rhombohedral Zn₂HfSnO₆ (R3), -1.5% uniaxial strain along [0001], other dimensions held | HSE06@PBE | calculated band gap: 4.38 eV